DFT results

When HfCl4 adsorbed on a-SiO2 (4.1 OH/nm²) (surface cell area 1.45 nm²) is calculated with r2SCAN+rVV10 (remark: not checked against measurements; one patch of a glass that a learned potential made; the slab has a lower form), the energy change on adsorption of the intact molecule (negative if bound) is -1.32 eV.